{"compound": "SrGa2Sb2O7", "space_group": "R32", "system": "(0001) surface", "method": "r²SCAN+rVV10", "remark": "may be polar", "surface energy [J/m²]": 1.87}
{"compound": "rhombohedral Ba₄Nb₂O₁₂W", "space_group": "R3̄m", "method": "r2SCAN", "density [g/cm³]": 6.73, "energy above competing phases [meV/atom]": 16, "cohesive energy [eV/atom]": 6.41}